First-principles data

When CaF2-type CoSi2 (under +3% shear between [001] and [110]) is calculated with DFT (LDA), the lowest q = 0 optical phonon frequency ν_opt (minus sign if imaginary) is 334.8 cm-1.

When CoSbS (space group P2_13, No. 198) ((001) biaxial strain, ε = -2.4%) is calculated with DFT (r2SCAN), the lowest q = 0 optical phonon frequency ν_opt (minus sign if imaginary) is 122.7 cm-1.

We ran SevenNet-0 (machine-learned potential) on MgInAlO4 (space group R3m, No. 160) and found that its lowest q = 0 optical phonon frequency ν_opt (minus sign if imaginary) is 111.4 cm-1.

When Pb3CdSeTe3 (space group Pmmm, No. 47) is calculated with DFT-PBE, the lowest q = 0 optical phonon frequency ν_opt (minus sign if imaginary) is -37.77 cm-1.

When an isolated sheet of Al2BN3 is calculated with PBE+D3, the lowest q = 0 optical phonon frequency ν_opt (minus sign if imaginary) is 196.2 cm-1.

When PbCdTe2 (space group P3m1) is calculated with PET-OMat-S (machine-learned potential), the lowest q = 0 optical phonon frequency ν_opt (minus sign if imaginary) is 16.68 cm-1.

When TiSiO4 (space group F-43m) is calculated with DFT-PBE, the lowest q = 0 optical phonon frequency ν_opt (minus sign if imaginary) is 35.13 cm-1.

When ZrPtSi (space group Pnma, No. 62) (under +5.4% shear between [001] and [010]) is calculated with DFT-PBE, the lowest q = 0 optical phonon frequency ν_opt (minus sign if imaginary) is 69.02 cm-1.